DFT results

Crystal  Symmetry  System  Method  Remark  Phonon thermal conductivity normal to the c-axis at 300 K [W/m·K]  Lattice thermal conductivity along the c axis at 300 K [W/m·K]
4H-SiC  P63mc  vacancy on C's site, 4H polytype, hexagonal (h) C site, charge +2, no free-carrier scattering, 1e20 defects/cm³  r2SCAN + T-matrix and Boltzmann transport  this method missed its lab check on dopants that give free carriers; the defect's scattering is probably a little low; a lower structure may have been missed; this charge state may not be the stable one  194  169
Al1 N1  -  molybdenum replacing aluminum (Mo_Al), 1E20 defects/cc, defect charge +3, free-carrier scattering off  r2SCAN + T-matrix and Boltzmann transport  this method missed its lab check on dopants that give free carriers; the defect's scattering is probably a little low  123  115
ZnInGaO4  R3m  Sb on Ga's site, ordered model, neutral, 1e20 defects/cm³  PBEsol (partly with r2SCAN force constants) + T-matrix and Boltzmann transport  the same calculation in r2SCAN missed its lab check; the real, disordered material conducts heat much less well  16.9  13.8